Calculated properties

At the PET-OMat-S (machine-learned potential) level, SnGaCu (space group I4mm) shows a cell volume per atom of 18.9 Å³ per atom.
At the PBE level, AlIn2SbAs2 (space group Imm2) shows a cell volume per atom of 29.6 Å³ per atom.
According to Stillinger-Weber (force field), Zn3S2Se (space group Cc) (-0.8% uniaxial strain along [100]) has a cell volume per atom of 21.0 Å³ per atom.
At the RPBE level, OsK2F5Br (space group I4mm) shows a cell volume per atom of 22.8 Å³ per atom.
At the LDA level, Ge2ZrSnO6 (space group R3m) (+1% isotropic strain within the (10-10) plane) shows a cell volume per atom of 13.8 Å³ per atom.
At the r2SCAN level, BeMgSe2 (space group R-3m) shows a cell volume per atom of 17.6 Å³ per atom.
At the PET-OMat-S (machine-learned potential) level, TaInBa2O6 (space group P4/mmm) (-1% isotropic strain within the (110) plane) shows a cell volume per atom of 14.7 Å³ per atom.
According to PBEsol, In4Ag (space group C2/m) has a cell volume per atom of 23.3 Å³ per atom.
At the r2SCAN level, Cd4SeTe3 (space group Pmm2) (-1.5% isotropic strain within the (100) plane) shows a cell volume per atom of 33.0 Å³ per atom.
At the BLYP level, TaBiBa2O6 (space group C2/m) shows a cell volume per atom of 16.9 Å³ per atom.
According to MACE-MPA-0 (machine-learned potential), In2CuAg (space group Pmm2) (pressure: 16 GPa) has a cell volume per atom of 17.0 Å³ per atom.
At the PBE+D3(BJ) level, ReVSTe3 (space group P3m1) (pressure: 2 GPa) shows a cell volume per atom of 20.3 Å³ per atom.